Calculated properties

We ran optB88-vdW on rev-vdW-DF2 geometries on an ordered monolayer of the thiol C12H23F3S (R-SH → RS* + ½ H2, R = 12,12,12-trifluorododecyl) on clean (110) facet of RuAl (3.19 molecules per nm², 2 per cell) (remark: this kind of calculation missed its lab check; r2SCAN+rVV10's magnetism here may be an artefact; such changes were mostly too negative; noisy by about 0.05 eV) and found that its coating-induced work function change is -0.05 eV. When an ordered monolayer of the sulfonic acid C6H6O3S (R-SO3H → RSO3* + ½ H2, R = phenyl) on clean (100) facet of TiN (3.2 molecules per nm², 2 per cell) is calculated with BEEF-vdW on rev-vdW-DF2 geometries (remark: this kind of calculation missed its lab check; such changes were mostly too negative), the coating-induced work function change is 0.63 eV. When an ordered monolayer of the amine C8H19N (R-NH2 → RNH2*, R = octyl) on bare TiC(100) (3.57 molecules per nm², 1 per cell) is calculated with rev-vdW-DF2 (remark: this kind of calculation missed its lab check; such changes were mostly too negative), the coating-induced work function change is -1.98 eV. When an ordered monolayer of C6H6O (R-OH → RO* + H*, R = phenyl, H* on a surface anion) on bare MgO(100) (4.55 molecules per nm², 2 per cell) is calculated with BEEF-vdW on rev-vdW-DF2 geometries (remark: this kind of calculation missed its lab check; such changes were mostly too negative; protons moved, so the layer isn't quite the equation's product), the surface-dipole contribution to the work function change on coating (vacuum-level step, no band bending) is 0.94 eV. When an ordered monolayer of the thiol C7H8S (R-SH → RS* + H*, R = benzyl, H* on a surface anion) on clean α-Al₂O₃(0001) surface (2.56 molecules per nm², 1 per cell) is calculated with rev-vdW-DF2 (remark: this kind of calculation missed its lab check; such changes were mostly too negative), the surface-dipole contribution to the work function change on coating (vacuum-level step, no band bending) is -0.94 eV. When an ordered monolayer of the alcohol C8H18O (R-OH → RO* + ½ H2, R = octyl) on clean tantalum (110) surface (5.21 molecules per nm², 2 per cell) is calculated with optB88-vdW on rev-vdW-DF2 geometries (remark: this kind of calculation missed its lab check; such changes were mostly too negative; noisy by about 0.05 eV), the coating-induced work function change is -2.60 eV. When an ordered monolayer of the carboxylic acid C9H18O2 (R-COOH → RCOO* + ½ H2, R = octyl) on bare WC(0001), ending in W (5.47 molecules per nm², 2 per cell) is calculated with BEEF-vdW on rev-vdW-DF2 geometries (remark: this kind of calculation missed its lab check; such changes were mostly too negative), the coating-induced work function change is -1.96 eV. When an ordered monolayer of the thiol C12H10S (R-SH → RS* + H*, R = biphenyl-4-yl, H* on a surface anion) on clean (101̄0) facet of AlN (3.24 molecules per nm², 1 per cell) is calculated with optB88-vdW on rev-vdW-DF2 geometries (remark: this kind of calculation missed its lab check; such changes were mostly too negative), the surface-dipole contribution to the work function change on coating (vacuum-level step, no band bending) is -0.47 eV. We ran optB88-vdW on rev-vdW-DF2 geometries on an ordered monolayer of the phosphonic acid C12H24F3O3P (R-PO(OH)2 → RPO3H* + H*, R = 12,12,12-trifluorododecyl, H* on a surface anion) on bare rutile TiO2(110) (3.92 molecules per nm², 3 per cell) (remark: this kind of calculation missed its lab check; sensitive to the slab's thickness; such changes were mostly too negative; not every molecule is bonded to the surface; protons moved, so the layer isn't quite the equation's product) and found that its surface-dipole contribution to the work function change on coating (vacuum-level step, no band bending) is -0.24 eV. When an ordered monolayer of the phosphonic acid C11H25O3P (R-PO(OH)2 → RPO3H* + ½ H2, R = undecyl) on clean (110) facet of NiAl (3.46 molecules per nm², 2 per cell) is calculated with optB88-vdW on rev-vdW-DF2 geometries (remark: this kind of calculation missed its lab check; such changes were mostly too negative; noisy by about 0.05 eV), the coating-induced work function change is -1.68 eV. When an ordered monolayer of the alcohol C4H10O (R-OH → RO* + ½ H2, R = butyl) on clean silver (111) surface (4.63 molecules per nm², 1 per cell) is calculated with rev-vdW-DF2 (remark: this kind of calculation missed its lab check; such changes were mostly too negative), the coating-induced work function change is -0.90 eV. We ran optB88-vdW on rev-vdW-DF2 geometries on an ordered monolayer of the carboxylic acid C9H18O2 (R-COOH → RCOO* + ½ H2, R = octyl) on clean rhodium (111) surface (4.02 molecules per nm², 1 per cell) (remark: this kind of calculation missed its lab check; such changes were mostly too negative; noisy by about 0.05 eV) and found that its coating-induced work function change is -1.37 eV. When an ordered monolayer of the thiol C12H10S (R-SH → RS* + H*, R = biphenyl-4-yl, H* on a surface anion) on bare GaN(10-10) (4.06 molecules per nm², 2 per cell) is calculated with r2SCAN+rVV10 on rev-vdW-DF2 geometries (remark: this kind of calculation missed its lab check; such changes were mostly too negative), the surface-dipole contribution to the work function change on coating (vacuum-level step, no band bending) is -0.62 eV. We ran r2SCAN+rVV10 on rev-vdW-DF2 geometries on an ordered monolayer of the phosphonic acid C8H19O3P (R-PO(OH)2 → RPO3H* + H*, R = octyl, H* on a surface anion) on bare monoclinic ZrO2(001) (3.73 molecules per nm², 1 per cell) (remark: this kind of calculation missed its lab check; such changes were mostly too negative; the surface may rebuild to a lower form) and found that its surface-dipole contribution to the work function change on coating (vacuum-level step, no band bending) is -1.14 eV. When an ordered monolayer of the phosphonic acid C12H24F3O3P (R-PO(OH)2 → RPO3H* + H*, R = 12,12,12-trifluorododecyl, H* on a surface anion) on clean rutile SnO₂(110) slab (2.33 molecules per nm², 1 per cell) is calculated with r2SCAN+rVV10 on rev-vdW-DF2 geometries (remark: this kind of calculation missed its lab check; sensitive to the slab's thickness; such changes were mostly too negative; protons moved, so the layer isn't quite the equation's product), the surface-dipole contribution to the work function change on coating (vacuum-level step, no band bending) is -0.92 eV. When an ordered monolayer of the phosphonic acid C11H25O4P (R-PO(OH)2 → RPO3H* + ½ H2, R = 11-hydroxyundecyl) on clean nickel (111) surface (3.85 molecules per nm², 1 per cell) is calculated with rev-vdW-DF2 (remark: this kind of calculation missed its lab check; such changes were mostly too negative), the coating-induced work function change is -1.66 eV.